Calculated properties

| crystal | symmetry | system | theory | remark | result |
|---|---|---|---|---|---|
| wurtzite gallium nitride | - | defect pair of Al substituting for Ga and a Ga vacancy, net spin moment: 2 μB for charge +1, 3 μB for charge 0, metastable defect configuration for charge +1 | HISS | may be a broken-symmetry spin state; the spin is unsure; the carrier changes its orbital on the way; such barriers missed their lab check, and real ones can be far lower | classical barrier to hole trapping by the defect in charge state 0, from configuration-coordinate curves 0.09 eV; Marcus barrier for valence-band hole capture by the 0 charge state 0.12 eV |
| β-Ga2O3 | C2/m | Mn on Ga's site, octahedral Ga site, charge +1, 3 unpaired electrons, no free-carrier scattering, 1e20 defects/cm³, averaged over directions | r2SCAN + T-matrix and Boltzmann transport | this method missed its lab check on dopants that give free carriers; the defect's scattering is probably a little low; leaves out scattering by the defect's spin or reorientation; probably a little high, from the phonon mesh | lattice thermal conductivity reduction at 300 K 4.8 %; extra thermal resistivity at T = 300 K 2.7 m K/kW |
| gaseous P(SMe)3 | - | name: tris(methanethiolato)phosphine | G0W0@ωB97X-D3(BJ)//ωB97X-D3(BJ) | - | ionization energy of occupied level 7, counted from the highest, degenerate levels grouped 12.6 eV; ionization energy of occupied level 8, counted from the highest, degenerate levels grouped 14.0 eV; ionization energy of occupied level 9, counted from the highest, degenerate levels grouped 14.7 eV; ionization energy of occupied level 10, counted from the highest, degenerate levels grouped 15.2 eV; ionization energy of occupied level 11, counted from the highest, degenerate levels grouped 17.2 eV |
| amorphous In-Ga-Zn oxide (In:Ga:Zn = 2:1:3) | - | Ga atom (bonded to 4 O; 3.11 Å from the defect) at an O vacancy holding one H (charge -1; as H on metal; the missing O was bonded to 3 In; nearest metals In at 2.1 Å, In at 2.6 Å, In at 2.6 Å, Ga at 2.6 Å and Ga at 3.1 Å) | r2SCAN meta-GGA | such values missed their lab check; a learned potential made the glass; the structure isn't a minimum in HSE06; it may ionize in a larger cell; metals trap two of the electrons, and in HSE06 such forms are almost never as stable as charge +1; the sign means little, as η is near 1 | ⁷¹Ga quadrupolar coupling constant C_Q 20.0 MHz; electric-field-gradient (EFG) asymmetry η 0.91 |